Computed values

cotunnite-type calcium difluoride, Sc-on-Ca substitution (ScCa), 1 out of 8 / SOGGA11-X / calculated widest gap in the density of states around EF 7.816 eV / calculated HOMO-LUMO energy gap ΔEHL 4.171 eV / total spin magnetic moment of the cell 1 μ_B / maximum local spin moment 0.832 μ_B; vs expt.: undoped CaF2 (Fm-3m): band gap 12.0 eV (approximate value)